Calculated properties

- Ru in P6₃/mmc, indium atoms randomly occupying ruthenium lattice sites, 3.1 per 100 lattice sites: PBEsol typical distance from In to the nearest In 3.72 Å, typical distance from In to the nearest Ru 2.70 Å, typical distance from Ru to the nearest Ru 2.59 Å